First-principles data

An In atom (neighbours O at 2.10, 2.11, 2.13, 2.15, 2.26 and 2.56 Å; nearest metal In at 3.08 Å) in a-InGaZnO4 (cooling rate 270 K/ps) (quenched structure 1, no defects) was studied in HSE06 ΔSCF on r2SCAN geometries (remark: not checked against measurements; a learned potential made the glass), where its ΔBE(In 3d) relative to the In mean in the defect-free film equals -0.26 eV.
The nearest metal to an H on metal at interstitial H (charge -1) in amorphous In2O3 was studied in r2SCAN ΔSCF (remark: not checked against measurements; a learned potential made the glass; without the cell's charged background, about 0.2 eV higher per unit of positive charge; some sites include a lasting rearrangement of the glass; most sites probably have a lower form), where its In 3d XPS binding-energy shift from the element's average in the defect-free film (mean over 16 In-occupied sites) equals -0.18 eV, its minimum In 3d core-level binding-energy shift over 16 In sites (relative to the In mean in the defect-free film) equals -0.51 eV, its maximum ΔE_B(In 3d) over 16 In-occupied sites, referenced to the mean for In in the defect-free film equals 0.23 eV, its average In 3d BE shift for the 4 sites with 4 O and 1 H nearest neighbors (vs. the In mean in the defect-free film) equals 0.00 eV and its average In 3d BE shift for the 11 sites with 5 O and 1 H nearest neighbors (vs. the In mean in the defect-free film) equals -0.27 eV.
Within LAK ΔSCF on r2SCAN geometries, an In atom (neighbours O at 2.02, 2.07, 2.08, 2.15 and 2.25 Å; nearest metal In at 3.12 Å) in a-InGaZnO (In:Ga:Zn = 5:1:3) (quenched structure 2, no defects) (remark: not checked against measurements; a learned potential made the glass) is found to have a ΔBE(In 3d) relative to the In mean in the defect-free film of -0.22 eV.
Within r2SCAN ΔSCF, an In atom (with a share of the trapped electrons; neighbours O at 2.04, 2.15, 2.29 and 2.29 Å; nearest metal Zn at 2.96 Å; 1.92 Å from the defect) at an O vacancy (charge 0; the missing O was bonded to 4 In; nearest metals In at 1.9 Å, In at 2.1 Å, In at 2.2 Å, In at 2.4 Å and Zn at 3.5 Å) in amorphous In-Zn-O with In:Zn = 1:1 (remark: not checked against measurements; a learned potential made the glass; it may ionize in a larger cell) is found to have a ΔBE(In 3d) relative to the In mean in the defect-free film of -0.63 eV.